First-principles data

compound & space group & system & functional & remark & result \\
\hline
In$_5$Te & #8 & - & r2SCAN+rVV10 & - & E$_{form}$ -0.1 eV/atom \\
RbGdW$_2$O$_8$ & #15 & - & r2SCAN+U & - & G 46 GPa; Young's modulus of elasticity 121 GPa \\
(110) inverse spinel nickel ferrite surface & #74 & - & r2SCAN+U+rVV10 & may be polar & surface energy 1.8 J m-2 \\
BaCuTeF & P21/m & no spin & r2SCAN+rVV10 & - & E$_{form}$ -2.2 eV/atom \\